First-principles data

With r2SCAN on r2SCAN+rVV10 geometries, we obtain for an Al atom (bonded to 3 H and N, and to 2 Ni and Si of the surface) of intact adsorbed AlH3(NMe3) on bare NiSi(010), in the setting Pnma, whose b is the shortest axis (coverage 0.89 per nm²) (remark: the thin slab distorts; the surface is metastable, as it has a lower form; at best metastable, as a reacted form is lower) a Bader charge of Al (ground state) of 2.20 e, a Bader charge of Al (with the core hole, counting its charge) of 1.62 e and an adsorbate's gain of Bader electrons with the core hole (which overstates the charge transfer) of 1.12.